Simulation summary

compound & space group & system & method & remark & result \\
\hline
beta-Ga2O3 & C2/m & Te on O's site, on the O site with 3 Ga neighbours at a mean 1.91 Å, net spin 0 μB at charge +4 and 1 μB at charge +3 & DFT-HSE06 & the same atoms are lower as another defect; a lower electronic state was found; one charge is never the lowest (negative U); one vibration describes it poorly; the host also self-traps holes; such barriers missed their lab check, and real ones can be far lower & classical hole capture barrier at charge +3 from the configuration coordinate diagram 0.00 eV \\
benzene adsorbed on bare β-Mo2N(001) & - & adsorbed without dissociation, 0.69/nm² & r2SCAN+rVV10 & the surface is metastable, as it has a lower form & shortest bond length between an C atom of the adsorbate and an Mo atom of the surface 2.23 Å; maximum adsorption-induced C–C bond length change 0.083 Å \\
acetylacetone enol adsorbed on a bare Ta(110) slab & - & adsorbed without dissociation, 0.81/nm² & r2SCAN+rVV10 & - & net Bader charge of the adsorbate -1.93 e; adsorbate-induced work-function shift, Δφ -1.06 eV \\
a-InGaZnO$_4$ (6.9 OH/nm²) & - & HfCl4 adsorbed on a full inhibitor layer of aniline (bound by aniline + OH* → C6H6N* + H2O; 4.3 per nm²), in-plane cell area 1.16 nm² & transition-state theory on optB88-vdW//r2SCAN+rVV10 & not checked against measurements; one patch of a glass that a learned potential made; the slab has a lower form; with estimated vibrations & Arrhenius activation energy of molecular desorption at 250 °C 0.56 eV; log10 of the rate coefficient for molecular desorption in s⁻¹ at 150 °C 9.8; log10 of the rate coefficient for molecular desorption in s⁻¹ at 250 °C 11.1; log10 of the rate coefficient for molecular desorption in s⁻¹ at 350 °C 11.9 \\
Σ29 (423)[11-2] symmetric tilt grain boundary in L12 Al3Sc & - & - & DFT-r2SCAN & - & nearest-neighbour Al–Al spacing (minimum) 2.59 Å; nearest-neighbor Al-Sc distance (shortest) 2.70 Å; nearest-neighbour Sc–Sc spacing (minimum) 3.61 Å \\
Ru2Al3 & I4/mmm & Mg on Al's site, the 2a Al site & RPBE & not checked against measurements & ΔE$_f$ relative to the most stable Mg site (Ru-rich limit set by E$_f$ = 0 for a native defect) 0.00 eV; ΔE$_f$ relative to the most stable Mg site (Al-rich limit set by E$_f$ = 0 for a native defect) 0.86 eV; ΔE$_f$ relative to the most stable Mg site (midpoint chemical potentials) 0.00 eV \\
WO(C$_2$H$_5$)F$_3$ on W(110) & - & - & rev-vdW-DF2 & - & net Bader charge of the adsorbate -1.76 e; work function change upon adsorption at one adsorbate per 1.14 nm² -0.15 eV; highest adsorbate normal-mode frequency (harmonic approximation) 2994 cm-1 \\
amorphous phase of In-Ga-Zn-O with 3:1:2 cation stoichiometry & - & O atom (neighbours Zn at 1.96 Å (which has 4 O), In at 2.07 Å (5 O), In at 2.34 Å (6 O)), pristine structure from quench run 3, 1 eV line broadening, absolute energy scale set by the measured peak of ZnO & r2SCAN with half a core hole & such values missed their lab check; a learned potential made the glass & leading-edge position of the O K-edge XAS at σ$_{abs}$ = 0.25 Mb 530.55 eV; intensity-weighted mean energy of the O K-edge absorption (528–548 eV) 538.16 eV; X-ray absorption peak energy E$_p$ (O K edge, 1st of 3 peaks) 532.7 eV; E$_{peak}$ (O K-edge XAS, 2nd of 3 peaks) 536.9 eV; position of the 3rd of 3 oxygen K-edge X-ray absorption peaks 543.0 eV \\